Computed values

We ran PBE0 on magnesium substituting for indium (next to 1 In and 3 S) in trigonal In2Ga2STe3 (P3m1) (12.5% Mg) and found that its theoretical energy of the lowest unoccupied state relative to the highest occupied state is 0.000 eV.

We ran revTPSS on selenium substituting for sulfur (6-fold site) in a sheet of GeBi2S2Te2 (1 in 8) and found that its theoretical energy of the lowest unoccupied state relative to the highest occupied state is 0.089 eV.

When germanium substituting for gallium in zinc-blende GaAs (F-43m) (12.5% Ge) is calculated with DFT (PBE), the theoretical energy of the lowest unoccupied state relative to the highest occupied state is 0.000 eV.

We ran PBE0 on tellurium substituting for iodine (11-fold site) in hexagonal BaI2 (P-62m) (8.33% Te) and found that its theoretical energy of the lowest unoccupied state relative to the highest occupied state is 2.151 eV, its total spin magnetic moment of the cell is 1 μ_B and its max. atomic spin moment ms is 0.454 μ_B.

We ran hybrid DFT (HSE06) on neutral antisite tungsten on the selenium sublattice (site 1 of 3) in hexagonal W3MoSe6Te2 (P-6m2) (36-atom cell) (remark: doubtful: the step to a band edge, which was taken from another method's bands, may not hold here) and found that its theoretical energy of the lowest unoccupied state relative to the highest occupied state is 0.000 eV.

When nitrogen substituting for oxygen (4-fold site) in rhombohedral MgCdSn2O6 (R3) (16.7% N) is calculated with HSE06@PBE, the theoretical energy of the lowest unoccupied state relative to the highest occupied state is 1.569 eV, the total spin magnetic moment of the cell is 1 μ_B and the max. atomic spin moment ms is 0.272 μ_B.

When neutral antisite germanium on the tellurium sublattice in monoclinic GeTe (Cm) (under -1.6% of biaxial strain in the (10-10) plane, 32-atom cell) is calculated with SCAN, the theoretical energy of the lowest unoccupied state relative to the highest occupied state is 0.000 eV.

We ran PBE+D3(BJ) on zinc substituting for gallium (next to 1 Ga and 3 Te) in hexagonal ordered GaTe0.5S0.5 (P-6m2) (under +1.5% of biaxial strain in the (0001) plane (on the ordered crystal's own axes), 6.25% Zn) and found that its theoretical energy of the lowest unoccupied state relative to the highest occupied state is 0.000 eV.

When indium substituting for tin (next to 1 Ge and 3 Si) in trigonal ordered Sn0.25Ge0.375Si0.375 (P3m1) (25% In) is calculated with r2SCAN0, the theoretical energy of the lowest unoccupied state relative to the highest occupied state is 0.000 eV.

We ran DFT (PBEsol) on sulfur substituting for nitrogen in trigonal InBNAs (P3m1) (11.1% S) and found that its theoretical energy of the lowest unoccupied state relative to the highest occupied state is 0.000 eV.

We ran DFT (r2SCAN) on neutral antisite antimony on the aluminum sublattice (site 2 of 3) in triclinic Ga3Al3As5Sb (P1) (24-atom cell) and found that its theoretical energy of the lowest unoccupied state relative to the highest occupied state is 0.134 eV.

We ran r2SCAN+D3(BJ) on tin substituting for bismuth (site 3 of 3) in rhombohedral Bi3SbTe6 (R3m) (16.7% Sn) and found that its theoretical energy of the lowest unoccupied state relative to the highest occupied state is 0.000 eV and its theoretical largest Eg near the Fermi energy is 0.231 eV.

When arsenic substituting for sulfur (next to 3 Cd and 1 Zn) in trigonal CdZnSSe (P3m1) (1 in 8) is calculated with hybrid DFT (HSE06), the theoretical energy of the lowest unoccupied state relative to the highest occupied state is 0.000 eV.

We ran hybrid DFT (HSE06) on Sn substituting for Nb (site 1 of 2) in TaNb2BiO10 (Amm2) (1 in 4) and found that its theoretical energy of the lowest unoccupied state relative to the highest occupied state is 0.632 eV, its total spin magnetic moment of the cell is 1 μ_B and its max. atomic spin moment ms is 0.230 μ_B.

We ran revPBE on hexagonal HgS (P63mc) and found that its theoretical energy of the lowest unoccupied state relative to the highest occupied state is 0.000 eV.

We ran DFT-LDA on AgGaTe2 (I-42d) and found that its theoretical energy of the lowest unoccupied state relative to the highest occupied state is 0.129 eV.